Calculated properties

Ti2Fe (space group I4/mmm)
functional: EAM (force field)
remark: doubtful: it relaxed to a cell whose proportions differ from the given one's by over 8%
atomic volume: 15.1 Å³/atom

hexagonal Nb12AlSi5C6 (space group P-62m)
functional: WC
remark: doubtful: it includes the strain energy of another functional's geometry
formation energy per atom: -0.63 eV atom⁻¹

monoclinic Zr2IrZn (010) (space group P21/m), 4.3 Å slab
functional: DFT (PBEsol)
surface energy: 1.87 J m⁻²

Cr2PdTe6, V_Cr^0 in a sheet, 36-atom cell, chemical potentials of the pure elements
functional: DFT (r2SCAN)
energy of formation: 2.53 eV

orthorhombic RuCo4Ni3 (space group Pmm2)
functional: hybrid DFT (HSE06)
remark: doubtful: it includes the strain energy of another functional's geometry
formation energy per atom: 0.03 eV atom⁻¹

tetragonal HfNbTi3C5 (110) (space group I4mm), 8.8 Å slab
functional: HSE12s
DOS near E_F (about ±0.2 eV): 0.167 states/eV per atom

orthorhombic BaSnS3 (space group Pnma)
functional: hybrid DFT (HSE06)
calculated E_gap: 1.73 eV

rhombohedral Al6Ge5 (space group R-3c), Zn_Al, substituted fraction x = 1/24
functional: DFT (PBEsol)
ΔE_sub: 0.34 eV

trigonal In4Al19GeAs4Sb20 (space group P3m1)
functional: DFT (r2SCAN)
a-axis lattice constant: 8.745 Å
cell parameter along the c axis: 21.30 Å

tetragonal Ca4BiTe2I (space group I4/mmm)
functional: hybrid DFT (HSE06)
calculated E_gap: 1.74 eV

monoclinic Sn5Ge8C (space group Cm), Si_Sn (site 5 of 5), substituted fraction x = 1/15
functional: DFT (r2SCAN)
ΔE_sub: -0.20 eV

tetragonal AgCd2TlS4 (space group I-42m), Cl_S, substituted fraction x = 1/16
functional: DFT (r2SCAN)
a-axis lattice constant: 5.928 Å
cell parameter along the c axis: 11.83 Å
average distance from the dopant site to its 4 nearest neighbors: 2.813 Å
lattice volume change on a per-atom basis: 1.698 %